DFT results

Ag3Cu in P4/mmm, (110) surface, 4.0 Å film / r2SCAN+SOC (remark: doubtful) / electron work function: 4.5 eV
MgSc₂O (112̄0) in R3m, no. 160, 4.8 Å thick / r2SCAN+D3(BJ) / electron work function: 3.3 eV
CaY₂Ru, film, in (110) orientation,, approximately 10 Å thick, indexed in the ordered unit cell, with Mg on the outermost Ca sites / r2SCAN meta-GGA / electron work function: 3.4 eV
LaC₈ (101̄0) in P6/mmm, no. 191, 8.6 Å thick / r2SCAN+SOC / electron work function: 1.6 eV